Computed values

Zr2SiAsS2 (P-4m2, No. 115) by r2SCAN meta-GGA → real relative permittivity (n² − k²) at 633 nm 9.6, imaginary part of the dielectric constant at a wavelength of 633 nm 12
HfZr3As4 (hafnium zirconium arsenide) (P3m1, No. 156) by r2SCAN meta-GGA → real relative permittivity (n² − k²) at 633 nm -2.9, imaginary part of the dielectric constant at a wavelength of 633 nm 17
intermetallic SrIrZn2 (Cmcm, No. 63) by r2SCAN meta-GGA → real relative permittivity (n² − k²) at 633 nm -6.6, imaginary part of the dielectric constant at a wavelength of 633 nm 21
BaLa5Se6 (barium lanthanum selenide) (C2/m, No. 12) by r²SCAN+rVV10 → real relative permittivity (n² − k²) at 633 nm 0.31, imaginary part of the dielectric constant at a wavelength of 633 nm 3.2
PtY6P2Se3 (C2/m, No. 12) by r2SCAN meta-GGA → real relative permittivity (n² − k²) at 633 nm 2.5, imaginary part of the dielectric constant at a wavelength of 633 nm 4.5
Pr2BiO2 (I4/mmm) by r2SCAN meta-GGA → real relative permittivity (n² − k²) at 633 nm 1.9, imaginary part of the dielectric constant at a wavelength of 633 nm 0.37
PtAu3Ga2 (Cmc21) by r2SCAN meta-GGA → real relative permittivity (n² − k²) at 633 nm -7.9, imaginary part of the dielectric constant at a wavelength of 633 nm 23
Ti2PdPtZn4 (P-4m2) by r2SCAN meta-GGA → real relative permittivity (n² − k²) at 633 nm -1.2, imaginary part of the dielectric constant at a wavelength of 633 nm 19
intermetallic Pd3Ag4Au4 (Immm, No. 71) by r2SCAN meta-GGA → real relative permittivity (n² − k²) at 633 nm -8.3, imaginary part of the dielectric constant at a wavelength of 633 nm 13
Sc3AsS2 (P-3m1, No. 164) by r2SCAN meta-GGA → real relative permittivity (n² − k²) at 633 nm 2.2, imaginary part of the dielectric constant at a wavelength of 633 nm 3.7
intermetallic SrY3Fe (Pm-3m, No. 221) by r2SCAN meta-GGA → real relative permittivity (n² − k²) at 633 nm -2.4, imaginary part of the dielectric constant at a wavelength of 633 nm 15
intermetallic Sr2Zn2Sn (C2/m, No. 12) by r2SCAN meta-GGA → real relative permittivity (n² − k²) at 633 nm 2.4, imaginary part of the dielectric constant at a wavelength of 633 nm 17
ScHfFeCu (P4mm) by r2SCAN meta-GGA → real relative permittivity (n² − k²) at 633 nm 0.74, imaginary part of the dielectric constant at a wavelength of 633 nm 13
Ga12Al6Ge (gallium aluminum germanide) (R-3, No. 148) by r2SCAN meta-GGA → real relative permittivity (n² − k²) at 633 nm -34, imaginary part of the dielectric constant at a wavelength of 633 nm 25
Sr2Rh4ZnSb3 (P-4m2) by r2SCAN meta-GGA → real relative permittivity (n² − k²) at 633 nm -0.97, imaginary part of the dielectric constant at a wavelength of 633 nm 16
intermetallic La3Pd4Al2 (C2/m, No. 12) by r2SCAN meta-GGA → real relative permittivity (n² − k²) at 633 nm -6.0, imaginary part of the dielectric constant at a wavelength of 633 nm 12
Ba2Au6AlSi (barium gold aluminum silicide) (Immm, No. 71) by r2SCAN meta-GGA → real relative permittivity (n² − k²) at 633 nm -4.0, imaginary part of the dielectric constant at a wavelength of 633 nm 12
SrScZn2 (P4/mmm) by r2SCAN meta-GGA → real relative permittivity (n² − k²) at 633 nm -2.5, imaginary part of the dielectric constant at a wavelength of 633 nm 15
intermetallic Ca3MgGa2 (P4/mmm, No. 123) by r2SCAN meta-GGA → real relative permittivity (n² − k²) at 633 nm -8.0, imaginary part of the dielectric constant at a wavelength of 633 nm 11
intermetallic LaMg8Pd4 (I4/mmm, No. 139) by r2SCAN meta-GGA → real relative permittivity (n² − k²) at 633 nm -12, imaginary part of the dielectric constant at a wavelength of 633 nm 11
BaPtIn3 (I4mm) by r2SCAN meta-GGA → real relative permittivity (n² − k²) at 633 nm -11, imaginary part of the dielectric constant at a wavelength of 633 nm 13
Au4SnSb (P1) by r2SCAN meta-GGA → real relative permittivity (n² − k²) at 633 nm -13, imaginary part of the dielectric constant at a wavelength of 633 nm 22
intermetallic IrZn (P-6m2, No. 187) by r2SCAN meta-GGA → real relative permittivity (n² − k²) at 633 nm -0.63, imaginary part of the dielectric constant at a wavelength of 633 nm 14
La4CoSnSb (lanthanum cobalt tin antimonide) (Cmcm, No. 63) by r2SCAN meta-GGA → real relative permittivity (n² − k²) at 633 nm 5.9, imaginary part of the dielectric constant at a wavelength of 633 nm 15